{"compound": "Ca1 P2 Si1", "space_group": "P41212", "method": "HSE06", "calculated band gap [eV]": 1.72}
{"compound": "B1 O4 Pa1", "space_group": "Pmma", "method": "HSE06", "calculated minimum vertical gap between the valence and conduction bands [eV]": 4.94}
{"compound": "Ba8 Bi1 Ca7 Gd1 Mo7 O48 Sr8", "space_group": "P1", "method": "r²SCAN", "V/N [Å^3/atom]": 14.5}
{"compound": "C8 Nb3 Sc6", "space_group": "P-1", "method": "r²SCAN", "net magnetic moment μ [Bohr magnetons per atom]": 0.06}